Computed values

formula	space group	method	thermoelectric power from AMSET for 10¹⁹ electrons/cm³ at 300 K [μV/K]	polar optical phonon scattering rate of electrons in the pure crystal at 300 K [per ps]	polar optical phonon (POP) fraction of intrinsic electron scattering at 300 K [%]
Nb2Te9	P-1	AMSET without the carriers' screening of phonons (r²SCAN's bands fitted to HSE06's, with spin-orbit coupling)	-379	40.8	80